compound; space group; functional; remark; maximum magnetic moment on an individual atom [μB]; magnetic polarization J [T]; lowest energy among non-FM spin configurations, referenced to FM [meV per magnetic atom]
orthorhombic MgMnFeCl6; Pnn2; r2SCAN+U; the magnetic order is undecided; 4.49; 0.00; -16